isolated neutral C–Cr atom pair, lowest-energy state found, separate α and β spatial orbitals by scalar-relativistic r²SCAN => expectation value of S² (0.1 Å apart) 0.00, expectation value of S² (0.125 Å apart) 0.00, expectation value of S² (0.15 Å apart) 0.00, expectation value of S² (0.2 Å apart) 0.00, expectation value of S² (0.25 Å apart) 0.00, expectation value of S² (0.3 Å apart) 0.00
isolated neutral As–La atom pair, lowest-energy state found, separate α and β spatial orbitals by scalar-relativistic r²SCAN => expectation value of S² (0.7 Å apart) 6.02, expectation value of S² (0.8 Å apart) 2.01, expectation value of S² (0.9 Å apart) 2.01, expectation value of S² (1 Å apart) 2.01, expectation value of S² (1.1 Å apart) 2.00, expectation value of S² (1.2 Å apart) 2.00
isolated neutral F–Cl atom pair, lowest-energy state found, separate α and β spatial orbitals by scalar-relativistic r²SCAN => expectation value of S² (1.4 Å apart) 0.00, expectation value of S² (1.5 Å apart) 0.00
isolated neutral Mo–Sb atom pair, lowest-energy state found, separate α and β spatial orbitals by scalar-relativistic r²SCAN => expectation value of S² (1.4 Å apart) 1.11, expectation value of S² (1.5 Å apart) 3.77, expectation value of S² (1.6 Å apart) 3.79, expectation value of S² (1.8 Å apart) 3.82, expectation value of S² (2 Å apart) 3.92, expectation value of S² (2.2 Å apart) 4.22
isolated neutral Na–Cd atom pair, lowest-energy state found, separate α and β spatial orbitals by scalar-relativistic r²SCAN => expectation value of S² (0.2 Å apart) 0.76, expectation value of S² (0.25 Å apart) 0.76, expectation value of S² (0.3 Å apart) 0.76, expectation value of S² (0.35 Å apart) 0.76, expectation value of S² (0.4 Å apart) 3.76, expectation value of S² (0.45 Å apart) 3.76
isolated neutral Kr–Hg atom pair, lowest-energy state found, separate α and β spatial orbitals by scalar-relativistic r²SCAN => expectation value of S² (0.8 Å apart) 0.00, expectation value of S² (0.9 Å apart) 0.00, expectation value of S² (1 Å apart) 0.00, expectation value of S² (1.1 Å apart) 0.00, expectation value of S² (1.2 Å apart) 0.00, expectation value of S² (1.3 Å apart) 0.00
an isolated pair of neutral Nb and Sb atoms, lowest electronic state found, spin-unrestricted by scalar-relativistic r²SCAN => expectation value of S² (2.4 Å apart) 2.48
an isolated pair of neutral Si and Cr atoms, lowest electronic state found, spin-unrestricted by scalar-relativistic r²SCAN => expectation value of S² (1.6 Å apart) 6.24, expectation value of S² (1.8 Å apart) 6.60, expectation value of S² (2 Å apart) 7.04
isolated neutral O–Xe atom pair, lowest-energy state found, separate α and β spatial orbitals by scalar-relativistic r²SCAN => expectation value of S² (0.5 Å apart) 0.00, expectation value of S² (0.6 Å apart) 0.19, expectation value of S² (0.7 Å apart) 0.00, expectation value of S² (0.8 Å apart) 0.00, expectation value of S² (0.9 Å apart) 0.00, expectation value of S² (1 Å apart) 0.00
isolated neutral N–Kr atom pair, lowest-energy state found, separate α and β spatial orbitals by scalar-relativistic r²SCAN => expectation value of S² (2.6 Å apart) 3.76, expectation value of S² (2.8 Å apart) 3.76, expectation value of S² (3 Å apart) 3.75, expectation value of S² (3.25 Å apart) 3.75
isolated neutral Rh–Pb atom pair, lowest-energy state found, separate α and β spatial orbitals by scalar-relativistic r²SCAN => expectation value of S² (1.5 Å apart) 0.76, expectation value of S² (1.6 Å apart) 0.75, expectation value of S² (1.8 Å apart) 0.76, expectation value of S² (2 Å apart) 0.76, expectation value of S² (2.2 Å apart) 0.78, expectation value of S² (2.4 Å apart) 0.88
an isolated pair of neutral Ar and Fe atoms, lowest electronic state found, spin-unrestricted by scalar-relativistic r²SCAN => expectation value of S² (1.8 Å apart) 6.02, expectation value of S² (2 Å apart) 6.02, expectation value of S² (2.2 Å apart) 6.02, expectation value of S² (2.4 Å apart) 6.02, expectation value of S² (2.6 Å apart) 6.02, expectation value of S² (2.8 Å apart) 6.02
isolated neutral Li–I atom pair, lowest-energy state found, separate α and β spatial orbitals by scalar-relativistic r²SCAN => expectation value of S² (1.4 Å apart) 0.00, expectation value of S² (1.5 Å apart) 0.00, expectation value of S² (1.6 Å apart) 0.00, expectation value of S² (1.8 Å apart) 0.00, expectation value of S² (2 Å apart) 0.00
isolated neutral C–Cd atom pair, lowest-energy state found, separate α and β spatial orbitals by scalar-relativistic r²SCAN => expectation value of S² (1.6 Å apart) 2.05, expectation value of S² (1.8 Å apart) 2.16, expectation value of S² (2 Å apart) 2.21
isolated neutral H–Cl atom pair, lowest-energy state found, separate α and β spatial orbitals by scalar-relativistic r²SCAN => expectation value of S² (0.25 Å apart) 0.00, expectation value of S² (0.3 Å apart) 0.00, expectation value of S² (0.35 Å apart) 0.00, expectation value of S² (0.4 Å apart) 0.00, expectation value of S² (0.45 Å apart) 0.00, expectation value of S² (0.5 Å apart) 0.00
an isolated pair of neutral K and W atoms, lowest electronic state found, spin-unrestricted by scalar-relativistic r²SCAN => expectation value of S² (0.3 Å apart) 0.76, expectation value of S² (0.35 Å apart) 0.77, expectation value of S² (0.4 Å apart) 0.77, expectation value of S² (0.45 Å apart) 0.76, expectation value of S² (0.5 Å apart) 0.76, expectation value of S² (0.6 Å apart) 0.76
isolated neutral Cu–In atom pair, lowest-energy state found, separate α and β spatial orbitals by scalar-relativistic r²SCAN => expectation value of S² (2.2 Å apart) 0.00
isolated neutral Fe–Ir atom pair, lowest-energy state found, separate α and β spatial orbitals by scalar-relativistic r²SCAN => expectation value of S² (1.3 Å apart) 0.75, expectation value of S² (1.4 Å apart) 0.76, expectation value of S² (1.5 Å apart) 8.79, expectation value of S² (1.6 Å apart) 8.80, expectation value of S² (1.8 Å apart) 8.82, expectation value of S² (2 Å apart) 8.82
an isolated pair of neutral H and Ag atoms, lowest electronic state found, spin-unrestricted by scalar-relativistic r²SCAN => expectation value of S² (0.05 Å apart) 0.00, expectation value of S² (0.07 Å apart) 0.00, expectation value of S² (0.1 Å apart) 0.00, expectation value of S² (0.125 Å apart) 0.00, expectation value of S² (0.15 Å apart) 0.00, expectation value of S² (0.2 Å apart) 0.00
isolated neutral Mg–Tl atom pair, lowest-energy state found, separate α and β spatial orbitals by scalar-relativistic r²SCAN => expectation value of S² (0.6 Å apart) 0.76, expectation value of S² (0.7 Å apart) 0.76, expectation value of S² (0.8 Å apart) 0.76, expectation value of S² (0.9 Å apart) 3.76, expectation value of S² (1 Å apart) 3.76, expectation value of S² (1.1 Å apart) 3.75
isolated neutral B–W atom pair, lowest-energy state found, separate α and β spatial orbitals by scalar-relativistic r²SCAN => expectation value of S² (0.45 Å apart) 0.75, expectation value of S² (0.5 Å apart) 0.75, expectation value of S² (0.6 Å apart) 0.75, expectation value of S² (0.7 Å apart) 0.75, expectation value of S² (0.8 Å apart) 3.76, expectation value of S² (0.9 Å apart) 3.77
isolated neutral He–Ne atom pair, lowest-energy state found, separate α and β spatial orbitals by scalar-relativistic r²SCAN => expectation value of S² (0.05 Å apart) 0.00, expectation value of S² (0.07 Å apart) 0.00, expectation value of S² (0.1 Å apart) 0.00, expectation value of S² (0.125 Å apart) 0.00, expectation value of S² (0.15 Å apart) 0.00, expectation value of S² (0.2 Å apart) 0.00
an isolated pair of neutral Cl and Pd atoms, lowest electronic state found, spin-unrestricted by scalar-relativistic r²SCAN => expectation value of S² (0.25 Å apart) 0.77, expectation value of S² (0.3 Å apart) 3.76, expectation value of S² (0.35 Å apart) 0.76, expectation value of S² (0.4 Å apart) 0.75, expectation value of S² (0.45 Å apart) 0.75, expectation value of S² (0.5 Å apart) 0.75
isolated neutral Ti–Rh atom pair, lowest-energy state found, separate α and β spatial orbitals by scalar-relativistic r²SCAN => expectation value of S² (0.25 Å apart) 0.76, expectation value of S² (0.3 Å apart) 0.75, expectation value of S² (0.35 Å apart) 0.75, expectation value of S² (0.4 Å apart) 0.76, expectation value of S² (0.45 Å apart) 0.76, expectation value of S² (0.5 Å apart) 3.76